Calculated properties

## amorphous Ga-Zn oxide (Ga:Zn = 1:1), O atom (neighbours Ga at 1.91 Å (which has 4 O), Zn at 1.92 Å (4 O), Zn at 1.98 Å (4 O), Zn at 2.17 Å (4 O); 3.84 Å from the defect) at an O vacancy (charge 0; the missing O was bonded to 2 Ga and 1 Zn; nearest metals Ga at 1.5 Å, Ga at 1.7 Å, Ga at 3.5 Å, Ga at 3.6 Å and Zn at 3.6 Å), 1 eV broadening, energy scale calibrated to ZnO's measured peak
LAK with a full core hole on r²SCAN geometries results
remark: such values missed their lab check; a learned potential made the glass; includes a lasting rearrangement of the glass
photon energy at which the O K-edge absorption cross section first reaches 0.25 Mb: 532.54 eV
O K-edge XAS intensity-weighted average energy (IWAE, 528–548 eV): 538.51 eV
X-ray absorption peak energy Ep (O K edge, 1st of 3 peaks): 535.3 eV
photon energy of O K-edge absorption peak 2 of 3: 537.6 eV
oxygen K-edge NEXAFS peak position (3rd peak out of 3): 542.7 eV

## InGaZnO4 quenched into the amorphous state at 3 K ps⁻¹, O atom (neighbours Ga at 1.88 Å (which has 4 O), Ga at 1.90 Å (5 O), In at 2.10 Å (5 O)), non-defective cell, melt-quench realization 5, spectrum broadened by 1 eV, photon energies calibrated using the experimental ZnO peak
LAK with a full core hole on r²SCAN geometries results
remark: such values missed their lab check; a learned potential made the glass
photon energy at which the O K-edge absorption cross section first reaches 0.25 Mb: 531.95 eV
O K-edge XAS intensity-weighted average energy (IWAE, 528–548 eV): 538.73 eV
X-ray absorption peak energy Ep (O K edge, 1st of 2 peaks): 534.9 eV
photon energy of O K-edge absorption peak 2 of 2: 538.3 eV

## a-In–Ga–Zn–O with cation ratio In:Ga:Zn = 2:3:1, O atom (neighbours Ga at 1.79 Å (which has 4 O), In at 2.06 Å (6 O)), non-defective cell, melt-quench realization 2, spectrum broadened by 1 eV, photon energies calibrated using the experimental ZnO peak
r²SCAN with half a core hole results
remark: such values missed their lab check; a learned potential made the glass
photon energy at which the O K-edge absorption cross section first reaches 0.25 Mb: 531.17 eV
O K-edge XAS intensity-weighted average energy (IWAE, 528–548 eV): 538.36 eV
X-ray absorption peak energy Ep (O K edge, 1st of 2 peaks): 534.1 eV
photon energy of O K-edge absorption peak 2 of 2: 539.4 eV

## amorphous In-Ga-Zn oxide (In:Ga:Zn = 3:1:2), O atom (neighbours Zn at 1.95 Å (which has 4 O), Zn at 2.14 Å (4 O), In at 2.16 Å (5 O), In at 2.25 Å (5 O); 2.63 Å from the defect) at an O vacancy (charge 0; the missing O was bonded to 1 In and 3 Zn; nearest metals In at 1.7 Å, Zn at 2.0 Å, Zn at 2.3 Å, Zn at 2.5 Å and Zn at 3.4 Å), 1 eV broadening, energy scale calibrated to ZnO's measured peak
r²SCAN with half a core hole results
remark: such values missed their lab check; a learned potential made the glass; it may ionize in a larger cell
photon energy at which the O K-edge absorption cross section first reaches 0.25 Mb: 530.77 eV
O K-edge XAS intensity-weighted average energy (IWAE, 528–548 eV): 538.32 eV
X-ray absorption peak energy Ep (O K edge, 1st of 4 peaks): 533.3 eV
photon energy of O K-edge absorption peak 2 of 4: 535.5 eV
oxygen K-edge NEXAFS peak position (3rd peak out of 4): 538.3 eV
energy position of peak 4 of 4 in the O K-edge X-ray absorption near-edge structure: 544.4 eV

## amorphous-phase Ga2O3, O atom (neighbours Ga at 1.79 Å (which has 4 O), Ga at 1.87 Å (5 O), Ga at 1.99 Å (6 O)), non-defective cell, melt-quench realization 6, spectrum broadened by 1 eV, photon energies calibrated using the experimental ZnO peak
r²SCAN with half a core hole results
remark: such values missed their lab check; a learned potential made the glass
photon energy at which the O K-edge absorption cross section first reaches 0.25 Mb: 533.03 eV
O K-edge XAS intensity-weighted average energy (IWAE, 528–548 eV): 539.60 eV
X-ray absorption peak energy Ep (O K edge, 1st of 2 peaks): 534.9 eV
photon energy of O K-edge absorption peak 2 of 2: 540.8 eV

## a-In–Ga–Zn–O with cation ratio In:Ga:Zn = 10:1:1, O atom (neighbours In at 2.09 Å (which has 5 O), In at 2.22 Å (6 O), In at 2.24 Å (6 O), In at 2.25 Å (6 O)), non-defective cell, melt-quench realization 5, spectrum broadened by 1 eV, photon energies calibrated using the experimental ZnO peak
r²SCAN with a full core hole results
remark: such values missed their lab check; a learned potential made the glass
photon energy at which the O K-edge absorption cross section first reaches 0.25 Mb: 531.72 eV
O K-edge XAS intensity-weighted average energy (IWAE, 528–548 eV): 538.14 eV
X-ray absorption peak energy Ep (O K edge, 1st of 2 peaks): 533.6 eV
photon energy of O K-edge absorption peak 2 of 2: 538.6 eV

## Ga-Zn-O in the amorphous phase (Ga:Zn at. ratio 1:5), O atom (of a hydroxyl; neighbours Zn at 2.02 Å (which has 4 O), Zn at 2.11 Å (5 O), Zn at 2.12 Å (4 O); H at 0.968 Å; 0.97 Å from the defect) at interstitial H (charge +1; as a hydroxyl; nearest metals Zn at 2.3 Å, Zn at 2.4 Å, Zn at 2.5 Å, Zn at 2.7 Å and Zn at 2.7 Å), broadening width 1 eV, energies corrected to reproduce the experimental peak in ZnO
r²SCAN with a full core hole results
remark: such values missed their lab check; a learned potential made the glass; includes a lasting rearrangement of the glass
photon energy at which the O K-edge absorption cross section first reaches 0.25 Mb: 533.34 eV
O K-edge XAS intensity-weighted average energy (IWAE, 528–548 eV): 539.41 eV
X-ray absorption peak energy Ep (O K edge, 1st of 2 peaks): 535.4 eV
photon energy of O K-edge absorption peak 2 of 2: 540.4 eV

## a-In–Ga–Zn–O with cation ratio In:Ga:Zn = 3:1:1, O atom (neighbours In at 2.14 Å (which has 5 O), In at 2.32 Å (6 O), In at 2.34 Å (6 O), In at 2.41 Å (6 O)), non-defective cell, melt-quench realization 6, spectrum broadened by 1 eV, photon energies calibrated using the experimental ZnO peak
r²SCAN with half a core hole results
remark: such values missed their lab check; a learned potential made the glass
photon energy at which the O K-edge absorption cross section first reaches 0.25 Mb: 530.74 eV
O K-edge XAS intensity-weighted average energy (IWAE, 528–548 eV): 537.85 eV
X-ray absorption peak energy Ep (O K edge, 1st of 2 peaks): 533.4 eV
photon energy of O K-edge absorption peak 2 of 2: 538.5 eV

## a-In–Ga–Zn–O with cation ratio In:Ga:Zn = 1:4:1, O atom (of a hydroxyl; neighbours Ga at 1.97 Å (which has 4 O), Ga at 1.97 Å (5 O); H at 0.983 Å; 0.98 Å from the defect) at interstitial H (charge +1; as a hydroxyl; nearest metals Ga at 2.4 Å, Ga at 2.4 Å, Ga at 2.7 Å, In at 3.1 Å and Ga at 3.1 Å), broadening width 1 eV, energies corrected to reproduce the experimental peak in ZnO
r²SCAN with half a core hole results
remark: such values missed their lab check; a learned potential made the glass
photon energy at which the O K-edge absorption cross section first reaches 0.25 Mb: 534.08 eV
O K-edge XAS intensity-weighted average energy (IWAE, 528–548 eV): 540.32 eV
X-ray absorption peak energy Ep (O K edge, 1st of 2 peaks): 539.3 eV
photon energy of O K-edge absorption peak 2 of 2: 546.4 eV

## amorphous In-Ga-Zn oxide (In:Ga:Zn = 1:3:2), O atom (neighbours Ga at 1.82 Å (which has 4 O), Ga at 1.83 Å (4 O), Zn at 1.97 Å (4 O)), defect-free, quenched sample 5, 1 eV broadening, energy scale calibrated to ZnO's measured peak
r²SCAN with a full core hole results
remark: such values missed their lab check; a learned potential made the glass
photon energy at which the O K-edge absorption cross section first reaches 0.25 Mb: 533.06 eV
O K-edge XAS intensity-weighted average energy (IWAE, 528–548 eV): 538.82 eV
X-ray absorption peak energy Ep (O K edge, 1st of 2 peaks): 535.7 eV
photon energy of O K-edge absorption peak 2 of 2: 545.9 eV

## a-In–Ga–Zn–O with cation ratio In:Ga:Zn = 5:1:6, mean spectrum of 8 random O atoms, non-defective cell, melt-quench realization 5, spectrum broadened by 1 eV, photon energies calibrated using the experimental ZnO peak
r²SCAN with half a core hole results
remark: such values missed their lab check; a learned potential made the glass
photon energy at which the O K-edge absorption cross section first reaches 0.25 Mb: 531.29 eV
O K-edge XAS intensity-weighted average energy (IWAE, 528–548 eV): 538.59 eV
X-ray absorption peak energy Ep (O K edge, 1st of 2 peaks): 533.8 eV
photon energy of O K-edge absorption peak 2 of 2: 537.9 eV

## a-In–Ga–Zn–O with cation ratio In:Ga:Zn = 1:1:2, O atom (neighbours Ga at 1.90 Å (which has 4 O), Zn at 1.94 Å (4 O), Ga at 2.06 Å (5 O), In at 2.41 Å (5 O)), non-defective cell, melt-quench realization 8, spectrum broadened by 1 eV, photon energies calibrated using the experimental ZnO peak
LAK with a full core hole on r²SCAN geometries results
remark: such values missed their lab check; a learned potential made the glass
photon energy at which the O K-edge absorption cross section first reaches 0.25 Mb: 532.40 eV
O K-edge XAS intensity-weighted average energy (IWAE, 528–548 eV): 538.40 eV
X-ray absorption peak energy Ep (O K edge, 1st of 3 peaks): 535.6 eV
photon energy of O K-edge absorption peak 2 of 3: 537.9 eV
oxygen K-edge NEXAFS peak position (3rd peak out of 3): 545.4 eV

## In-Ga-O in the amorphous phase (In:Ga at. ratio 1:1), O atom (neighbours Ga at 1.85 Å (which has 4 O), In at 2.15 Å (5 O), In at 2.22 Å (6 O), In at 2.23 Å (5 O); 1.47 Å from the defect) at an O vacancy (charge +2; the missing O was bonded to 3 In and 1 Ga; nearest metals In at 2.0 Å, In at 2.1 Å, Ga at 2.3 Å, In at 2.5 Å and Ga at 3.3 Å), broadening width 1 eV, energies corrected to reproduce the experimental peak in ZnO
LAK with a full core hole on r²SCAN geometries results
remark: such values missed their lab check; a learned potential made the glass
photon energy at which the O K-edge absorption cross section first reaches 0.25 Mb: 531.99 eV
O K-edge XAS intensity-weighted average energy (IWAE, 528–548 eV): 538.80 eV
X-ray absorption peak energy Ep (O K edge, 1st of 3 peaks): 533.7 eV
photon energy of O K-edge absorption peak 2 of 3: 539.3 eV
oxygen K-edge NEXAFS peak position (3rd peak out of 3): 543.9 eV

## In-Zn-O in the amorphous phase (In:Zn at. ratio 1:5), O atom (neighbours Zn at 1.89 Å (which has 4 O), Zn at 1.95 Å (4 O), Zn at 1.98 Å (4 O), Zn at 2.05 Å (4 O); 3.9 Å from the defect) at an O vacancy (charge +2; the missing O was bonded to 2 In and 2 Zn; nearest metals In at 2.2 Å, Zn at 2.2 Å, In at 2.4 Å, Zn at 2.5 Å and Zn at 3.2 Å), broadening width 1 eV, energies corrected to reproduce the experimental peak in ZnO
r²SCAN with half a core hole results
remark: such values missed their lab check; a learned potential made the glass; the structure isn't a minimum in HSE06
photon energy at which the O K-edge absorption cross section first reaches 0.25 Mb: 531.69 eV
O K-edge XAS intensity-weighted average energy (IWAE, 528–548 eV): 538.94 eV
X-ray absorption peak energy Ep (O K edge, 1st of 2 peaks): 536.2 eV
photon energy of O K-edge absorption peak 2 of 2: 543.7 eV

## a-In–Ga–Zn–O with cation ratio In:Ga:Zn = 1:1:4, O atom (neighbours Zn at 1.94 Å (which has 4 O), Zn at 2.02 Å (4 O), Zn at 2.13 Å (3 O), In at 2.15 Å (5 O); 2.59 Å from the defect) at an O vacancy (charge 0; the missing O was bonded to 1 In and 3 Zn; nearest metals Zn at 1.5 Å, Zn at 1.6 Å, Zn at 1.6 Å, In at 2.4 Å and Zn at 3.6 Å), broadening width 1 eV, energies corrected to reproduce the experimental peak in ZnO
LAK with a full core hole on r²SCAN geometries results
remark: such values missed their lab check; a learned potential made the glass
photon energy at which the O K-edge absorption cross section first reaches 0.25 Mb: 531.75 eV
O K-edge XAS intensity-weighted average energy (IWAE, 528–548 eV): 538.40 eV
X-ray absorption peak energy Ep (O K edge, 1st of 2 peaks): 534.3 eV
photon energy of O K-edge absorption peak 2 of 2: 542.3 eV

## amorphous Ga-Zn oxide (Ga:Zn = 1:2), O atom (neighbours Ga at 1.88 Å (which has 4 O), Zn at 1.92 Å (4 O), Zn at 2.05 Å (4 O), Zn at 2.18 Å (5 O)), defect-free, quenched sample 1, 1 eV broadening, energy scale calibrated to ZnO's measured peak
r²SCAN with half a core hole results
remark: such values missed their lab check; a learned potential made the glass
photon energy at which the O K-edge absorption cross section first reaches 0.25 Mb: 532.03 eV
O K-edge XAS intensity-weighted average energy (IWAE, 528–548 eV): 539.10 eV
X-ray absorption peak energy Ep (O K edge, 1st of 3 peaks): 534.5 eV
photon energy of O K-edge absorption peak 2 of 3: 537.4 eV
oxygen K-edge NEXAFS peak position (3rd peak out of 3): 539.7 eV